DFT results

HSE06 on r2SCAN geometries predicts that an O atom (bonded to 2 In and 2 Zn at 1.89 to 2.19 Å) in amorphous InGaZnO4 of low density (5.24 g/cm³) (defect-free, quenched sample 8) (remark: such values missed their lab check; a learned potential made the glass; the sign means little, as η is near 1) has a quadrupole coupling C_Q of ¹⁷O of -1.59 MHz.

r2SCAN predicts that an O atom (bonded to 4 In at 2.09 to 2.45 Å) in a-InZnO (In:Zn = 1:1) (melt-quench model no. 3, without defects) (remark: such values missed their lab check; a learned potential made the glass) has a quadrupole coupling C_Q of ¹⁷O of -2.17 MHz and a field-gradient asymmetry η of 0.57.